Calculated properties

When barite-type EuSO4 is calculated with r2SCAN, the atomic volume is 13 Å^3/atom. When GaCu2Ba2F12 [No. 2] is calculated with r2SCAN, the atomic volume is 13 Å^3/atom.